Calculated properties

r2SCAN+U predicts that Mg<sub>3</sub>MnO<sub>4</sub> (space group R-3m) has a net magnetic moment μ of 0.00 Bohr magnetons per atom.